First-principles data

Compound, Symmetry, System, Functional, Result
Ag2AuGaF6, C2/m, "(010) surface, 17.1 Å film", HISS, theoretical bandgap 3.92 eV
(001)-oriented Ti₆Ru₅Ir surface, Immm, 19.4 Å thick, r²SCAN+SOC, work function Φ 4.52 eV
V2ReMoS8, Pmm2, "neutral H interstitial, 24-atom cell", LDA, density of electronic states g(E) within roughly 0.4 eV on either side of the Fermi level 0.179 states/eV per atom
NbMn₂ Laves phase, -, -, PBEsol, theoretical bandgap 0.00 eV